{"formula": "Al1 F4 Tl1", "sg": "Cmc21, No. 36", "xc": "r²SCAN", "net spin moment [μB per atom]": 0.00}
{"formula": "La2 N6 Nb1 Re1", "sg": "Pc, No. 7", "xc": "HSE06", "calculated lowest direct bandgap [eV]": 1.26}
{"formula": "K4Zr3Sn2S10", "sg": "C2", "xc": "r2SCAN+rVV10", "formation energy [eV atom⁻¹]": -1.50}
{"formula": "Cu1 Fe2 O6 Ti1", "sg": "P1, No. 1", "xc": "r2SCAN+U", "atomic volume [Å³ per atom]": 10.3}